QSGW gives the zinc aluminum tin oxide ZnAl2SnO6 (space group R3, No. 146) a calculated band gap of 6.11 eV.
SevenNet-0 (machine-learned potential) predicts that Al3Au2HfIrTi2 (space group Amm2, No. 38) has a polycrystalline shear modulus in the Voigt-Reuss-Hill approximation of 12.74 GPa, an aggregate Young's modulus Y (VRH) of 36.99 GPa, a VRH Poisson's ratio of 0.452, a longitudinal wave velocity of the polycrystalline aggregate of 3.829 km/s, an isotropic aggregate V_S of 1.131 km/s and a Debye temperature derived from elastic moduli of 148.0 K.